Computed values

HSE run on C on N's site with added H near the interface of Al2O3 on GaN(0001), 1.5 Å into the GaN from interface 1, the Ga face, (0001), of GaN against Al2O3 (remark: one site in one model; its depth differs with its charge; this method missed its lab check) finished: isotropic C-13 hyperfine coupling of the atom with the most spin (charge state +3) = 48.3 MHz
r²SCAN ΔSCF on r²SCAN+rVV10 geometries run on hydroxylated monoclinic HfO2(-111), with 2.3 terminal OH and 2.3 bridging OH per nm², surface Hf atom (bonded to 6 O, and to Cl of the adsorbate; 1.8 Å below the adsorbate-free surface's top heavy atom) beside the adsorbed product of the step O-H* + VOCl3 → O-VOCl2* + HCl, coverage 0.76 per nm² (remark: its lab check passed, but had no case like this; its calibration, in a metal, may not carry over; the product may have lower forms; less sure for a transition metal in a compound) finished: core-level Hf 4f7/2 binding energy (from the vacuum level of the adsorbate-free surface, calibrated to one measured line) = 21.42 eV
PBEsol ΔSCF on r²SCAN+rVV10 geometries run on bare amorphous Al2O3, Cl atom (bonded to Al of the surface) of reacted SiH2Cl2 (split into ClH2Si (on O) and Cl (on Al)), coverage 0.90 per nm² (remark: not checked against measurements; one small patch, and a learned potential made the glass; other products may be lower) finished: core-level Cl 2p3/2 binding-energy shift (relative to Cl bonded to Si in gaseous SiH2Cl2) = -2.10 eV
r²SCAN+rVV10 run on free-standing wz-GaN(0001) (bulk space group P6_3mc, thickness of 3 cation layers), 2×2 cell, with 3 × (OH⁻ added on the positive face and H⁺ added on the negative face) per 35 Å² cell (remark: not checked against measurements) finished: change from the bulk in the spacing between cation layers 1 and 2 (counted from the polarization's positive face) = 8.4 %, change from the bulk in the spacing between cation layers 2 and 3 (counted from the polarization's positive face) = -0.1 %
PBEsol on HSE06 geometries run on wurtzite AlN [P6_3mc, no. 186], Hf incorporated on the Al sublattice next to an interstitial H atom (Hf_{Al}–H_{i}), charge -1, spin 1/2, about C1 symmetry, nucleus: Al with 4 N at 1.88 to 1.90 Å, 3.2 Å from the atom with the most spin (remark: the sign means little, as η is near 1) finished: quadrupole coupling eQVzz/h of ²⁷Al = 1.88 MHz
r²SCAN+rVV10 run on silicon-rich hydrogenated amorphous silicon nitride (SiN:H) with 13% H (modelled as Si52N56H16), reaction Si-H + NH3 → Si-NH2 + H2 of one molecule with one Si-H bond, mean over 3 typical bonds (remark: this method missed its lab check on reaction energies; the glass is a bond-switching model) finished: reaction energy (from the free gas and the empty glass, with the by-product removed to the gas, negative if favourable) = -0.41 eV
GGA-PBEsol run on V at the Cu/TaN coincidence phase boundary, (111) plane of Cu against the Ta-terminated (0001) plane of WC-type TaN, one solute atom per 0.66 nm², matched at 4:3 surface cells, rotated by 30°, TaN strained by -0.6% and -0.6% (remark: not checked against measurements; an idealized interface, with no sites tried inside the TaN) finished: segregation energy from a substitutional site in bulk Cu (negative if bound) (most stable site) = -0.56 eV
r²SCAN+rVV10 run on amorphous InGaZnO4 surface carrying 6.9 × 10¹⁴ OH/cm², loss peak (mostly the O-H stretch of OH bonded to Ga and In; the higher in wavenumber of 2 such) in the infrared difference spectrum (after less before, reacting groups only, field normal to the surface, 20 cm-1 line width) of the step O-H* + O-AlCl2* → (O)2AlCl* + HCl (earlier: AlCl3 monomer binds at O-H and loses Cl as HCl), 1.2 nm² cell (remark: such values missed their lab check in r2SCAN+rVV10; one small patch, and a learned potential made the glass; other bonds also changed, which the equation doesn't show; the product may have lower forms) finished: harmonic wavenumber = 3773 cm-1